1. tin arsenide (No. 160), atomically thin sheet, 3-layer: DFT-LDA (remark: doubtful: the gap is so narrow that the bands may be crossed or inverted) calculated E_gap 0.10 eV